DFT results

diamond-cubic germanium, substitutional S dopant (S<sub>Ge</sub>), q = +2; HSE06 (remark: from a small supercell, whose images affect the defect strongly); distance between S and its 4 nearest Ge neighbours 2.53 Å; S–Ge stretching force constant for the 4 nearest Ge neighbors 1.3 eV/Å²